{"formula": "SrCuIn2Sn", "sg": "I4mm", "xc": "SevenNet-0 (machine-learned potential)", "C44 [GPa]": 4.61, "Poisson's ratio from the Hill-averaged bulk and shear moduli": 0.415, "longitudinal acoustic velocity (polycrystalline average) [km s⁻¹]": 2.841, "isotropic aggregate V_S [km s⁻¹]": 1.082, "Debye temperature from elastic constants [K]": 123.6}
{"formula": "ScCd2", "sg": "P6/mmm, #191", "xc": "DFT (PBEsol)", "bulk modulus B_0 [GPa]": 73}
{"formula": "ordered Ga0.25Al0.75N", "sg": "I-42m, #121", "xc": "PET-OMAD-S (machine-learned potential)", "Voigt–Reuss–Hill shear modulus [GPa]": 110.5, "VRH-averaged elastic modulus E [GPa]": 278.0, "C11 [GPa]": 277.9, "C12 [GPa]": 147.7, "C13 [GPa]": 148.0, "C33 [GPa]": 278.7}
{"formula": "Au5Pt3", "sg": "P4/mmm, #123", "xc": "DFT-LDA", "remark": "doubtful: it includes the strain energy of another functional's geometry", "heat of formation [eV per atom]": 0.06}
{"formula": "La6AsP3Se2", "sg": "C2, #5", "case": "+1.6% (100) biaxial strain", "xc": "HISS+SOC", "theoretical bandgap [eV]": 0.00}
{"formula": "CdZn2SSe2", "sg": "Cm", "case": "+1% uniaxial strain along [100]", "xc": "Stillinger-Weber (force field)", "total energy per atom referenced to zero strain [meV/atom]": 0.690, "uniaxial stress (+ tensile, − compressive) [GPa]": 0.961}
{"formula": "Ba2MgS2Br2", "sg": "I4/mmm", "case": "+1% biaxial strain in the (100) plane", "xc": "DFT (PBEsol)", "total energy per atom referenced to zero strain [meV/atom]": 1.401, "average of the two in-plane principal stresses (tension taken as positive) [GPa]": 0.775}
{"formula": "CaZr2Ag2", "sg": "I4/mmm", "xc": "DFT-LDA", "heat of formation [eV per atom]": 0.04}
{"formula": "MgNiPtZn", "sg": "F-43m, #216", "xc": "DFT-LDA", "heat of formation [eV per atom]": -0.46}
{"formula": "FeCoB2", "sg": "Imm2, #44", "xc": "DFT (PBEsol)", "mass per unit volume [g/cm^3]": 6.859, "mean NN distance [Å]": 1.849, "unit-cell edge length a [Å]": 2.737, "cell parameter along the b axis [Å]": 4.621, "c-axis length [Å]": 5.221, "mean distance between the cobalt site and the 6 closest atoms [Å]": 2.029}
{"formula": "ordered Ba0.8Sr0.2Te", "sg": "R-3m, #166", "case": "+2.4% [0001] uniaxial strain", "xc": "r2SCAN meta-GGA", "min. optical phonon freq. at Γ (imag. as negative) [cm^-1]": 34.11}
{"formula": "SnSi11", "sg": "P3m1, #156", "xc": "TPSS", "remark": "doubtful: it includes the strain energy of another functional's geometry", "heat of formation [eV per atom]": 0.08}
{"formula": "Cd2MnI2Cl4", "sg": "C2/m, #12", "xc": "LDA (VWN)", "max. atomic spin moment m_s [μ_B]": 4.408}
{"formula": "OsPt4", "sg": "I4/m, #87", "xc": "r2SCAN meta-GGA", "heat of formation [eV per atom]": 0.07}
{"formula": "Ni2Ga2Ge", "sg": "P-3m1, #164", "xc": "SevenNet-0 (machine-learned potential)", "bulk modulus B_0 [GPa]": 127}
{"formula": "ordered In0.2Ga0.2Al0.6N", "sg": "R3m, #160", "case": "+3% (0001) biaxial strain", "xc": "HSE06 hybrid DFT", "theoretical bandgap [eV]": 2.49}